Simulation summary

V3Ir [Fm-3m, No. 225], (110) slab, 4.2-Å-thick slab
functional: r²SCAN
surface energy per unit area: 2.82 J m⁻²

Cu2FeAlO4 [P-3m1, No. 164], (10-10) slab, 12.2-Å-thick slab
functional: PBEsol
remark: doubtful: the run may have ended in a false, metastable or unconverged electronic or spin state
surface energy per unit area: 0.88 J m⁻²

YZr5Ti6Ir6 [P-1, No. 2], far configuration
functional: r²SCAN
density of electronic states g(E) within roughly 0.4 eV on either side of the Fermi level: 0.735 states/eV per atom

Pb6CdSnS8 [P2/m, No. 10], neutral interstitial tin (Sn_i), supercell of 32 atoms
functional: HSE06
computed E_LUMO − E_HOMO: 0.072 eV

MnNi2Al3 [P4/mmm, No. 123], (110) slab, 5.9-Å-thick slab
functional: r²SCAN
magnetization M: 0.55 μB/atom

Sr2P [R-3m, No. 166], (11-20) slab, 6.7-Å-thick slab
functional: PET-MAD-S 1.6 (machine-learned potential)
surface energy per unit area: 0.71 J m⁻²

CaLa3Pt2 [Pmc2_1, No. 26]
functional: WC
density of electronic states g(E) within roughly 0.4 eV on either side of the Fermi level: 0.971 states/eV per atom

HfNbNiGe2 [C2/m], Ti substituting for Hf, 1 in 6
functional: PET-OMAD-S (machine-learned potential)
substitutional energy: 0.24 eV